Simulation summary

We ran rev-vdW-DF2 on O2* on O-precovered Rh(111), 9.9 O nm⁻² (1.01 nm² cell) (remark: this method missed its lab check on clean surfaces; the layer rearranges into a higher form than its reference, and a lower one may exist; the search may have missed a lower arrangement of the layer) and found that its adsorption energy (negative if bound) is -0.42 eV. When the initially clean, siloxane-terminated α-quartz SiO2(0001) surface after adsorption of 0.7 HBr molecules per nm² (1.44 nm² cell) is calculated with r2SCAN+rVV10 (remark: a rebuilt layer, which a real surface needn't reach; from a provisional projection), the mean ICOHP of the intact back bonds to Si before the modification (surface O bonded to 1 H of the added atoms) is -8.95 eV and the mean ICOHP of the intact back bonds to Si after the modification (surface O bonded to 1 H of the added atoms) is -9.46 eV. When Al(CH3CH(CH2)CH3)(acac) adsorbed on Al/Rh-terminated RhAl(110) (acac: acetylacetonate) is calculated with optB88-vdW//rev-vdW-DF2 (remark: the same calculation in rev-vdW-DF2 missed its lab check), the formation energy (against Al(s), CH4(g), H2O(g) and H2(g)) is 3.61 eV. When the band of the C-H stretch of CH3 bonded to N (the highest in wavenumber of 5 such; one mode per cell) at the reacting site after the step Hf(NMe2)4 → Hf(NMe2)3* + NMe2* on bare ruthenium (0001) substrate (1.0 nm² cell) is calculated with r2SCAN+rVV10 (remark: the product may have lower forms), the mean length of the stretching bonds is 1.090 Å and the Cartesian force constant between the bond's two atoms (along the bond) is 30.0 eV/Å². When the CO2 adsorbate on W(110) is calculated with RPBE//rev-vdW-DF2 (remark: the same calculation in rev-vdW-DF2 missed its lab check), the adsorption energy (negative if bound) is -0.70 eV and the formation energy (against H2O(g), CH4(g) and H2(g)) is 1.32 eV. We ran r²SCAN on an In atom (bonded to 6 O at 2.10 to 2.22 Å) in a-InGaZnO (In:Ga:Zn = 10:1:1) (defect-free, quenched sample 4) (remark: such values missed their lab check, which had only other elements; a learned potential made the glass) and found that its quadrupole coupling C_Q of ¹¹⁵In is 146 MHz and its field-gradient asymmetry η is 0.80. We ran r2SCAN+rVV10 on a free-standing (001) slab of polar orthorhombic (Pca21) HfO2 with 6 cation layers (polar axis c, 1×2 cell, with 2 × (OH⁻ added on the positive face and H⁺ added on the negative face) per 52 Å² cell) (remark: not checked against measurements) and found that its mean bond length of O bound to 2 cations (at the polarization's negative face) is 2.01 Å, its mean Bader charge of O bound to 2 cations (at the polarization's negative face) is -1.26 e, its mean bond length of O bound to 3 cations (at the polarization's negative face) is 2.14 Å, its mean Bader charge of O bound to 3 cations (at the polarization's negative face) is -1.32 e, its mean bond length of O bound to 4 cations (at the polarization's negative face) is 2.22 Å and its mean Bader charge of O bound to 4 cations (at the polarization's negative face) is -1.35 e. We ran r²SCAN on an In atom (bonded to 5 O; 3.79 Å from the defect) at an O vacancy holding one H (charge -1; as H on metal; the missing O was bonded to 1 In, 2 Ga and 1 Zn; nearest metals Ga at 1.9 Å, Ga at 2.2 Å, In at 2.3 Å, Ga at 2.9 Å and Zn at 3.0 Å) in amorphous InGaZnO4 of low density (4.75 g/cm³) (remark: such values missed their lab check, which had only other elements; a learned potential made the glass; metals trap two of the electrons, and in HSE06 such forms are almost never as stable as charge +1) and found that its quadrupole coupling C_Q of ¹¹⁵In is 200 MHz and its field-gradient asymmetry η is 0.41.